1. gas-phase reaction Sr(OH)2 → Sr(OH) + OH: PBE0-D3(BJ) Sr-O distance to the leaving ligand in the reactant 2.152 Å, total Wiberg-Mayer bond order to the leaving ligand 0.35, relaxed force constant of the bond that breaks 200 N/m, Bader charge on the leaving ligand in the reactant -0.83 e, electronic dissociation energy to unrelaxed fragments 426 kJ/mol